Calculated properties

B1WC predicts that a neutral missing indium atom (VIn) (site 5 of 6) in As2 In3 P1 (#8) (36-atom cell) (remark: doubtful) has a M_tot per cell of 1.001 μ_B.

DFT-PBEsol predicts that the (100) surface of O5 Ta1 V1 (#85) (10.2 Å film) (remark: doubtful: the cell's symmetry or starting geometry may have kept it from a lower structure) has an electron affinity of 5.71 eV.

DFT-PBEsol predicts that ordered Ba0.75Sr0.25CaSn (#6) has an E_f of -0.72 eV atom⁻¹.

DFT (r2SCAN) predicts that an antimony atom occupying a tin lattice site (SbSn) in Cd1 Ga2 O6 Sn1 (#15) (1 in 4) has a cell parameter a of 10.79 Å, a unit-cell edge length b of 9.248 Å, a c-axis length of 6.006 Å, a mean dopant-site bond length (CN = 6) of 2.047 Å and a ΔV_atom/V_atom of 0.771 %.

hybrid DFT (HSE06) predicts that a neutral missing titanium atom (VTi) (11-fold site) in Ga1 Si2 Ti5 (#140) (32-atom cell) has a mean density of states in a window of roughly ±0.4 eV centred on E_F of 0.767 states/eV per atom.

DFT (r2SCAN) predicts that a neutral F vacancy in Rb2OsF2Cl4 (C2/m) (36-atom cell) has a M_tot per cell of 7 μ_B and a max. atomic spin moment m_s of 1.127 μ_B.

PBEsol+U gives neutral lithium in an interstitial position (Li(i)) in Ba3 Mn1 O9 Ti2 (#164) (45-atom cell) a M_tot per cell of 10 μ_B and a max. atomic spin moment m_s of 3.753 μ_B.

hybrid DFT (HSE06) gives ScInW2O8 (P-3m1) a V/N of 18.7 A^3/atom.

DFT-PBEsol predicts that a neutral phosphorus-on-aluminum antisite (PAl) in Al1 Ba2 P1 Si1 (#2) (30-atom cell) has an average outward breathing displacement of the defect's nearest neighbours of -0.102 Å and a maximum host-atom displacement Δr_max of 0.236 Å.

optB88-vdW gives the (010) surface of Ca3PdNi (P21/m) (6.2 Å film) a specific surface energy of 1.01 J m⁻².

DFT-PBEsol gives the (110) surface of Al1 Pd2 Sb1 Zr2 (#122) (6.6 Å film) an average nearest-neighbor distance ⟨d_NN⟩ of 2.603 Å, an extent of the slab's atomic coordinates along the surface normal of 4.662 Å and a shortest interatomic distance d_min of 2.530 Å.

hybrid DFT (HSE06) predicts that a neutral single vacancy (Va(V)) (12-fold site) in vanadium (#223) (32-atom cell) has a mean density of states in a window of roughly ±0.4 eV centred on E_F of 0.899 states/eV per atom.